Compound, Symmetry, Method, Remark, Orientationally averaged effective hole mass (harmonic average) [m_e]
Li2NiPbO4, P2/m, hybrid DFT (HSE06), doubtful, 1.306
C7H3F2N, P21/m, rVV10, doubtful, 3.042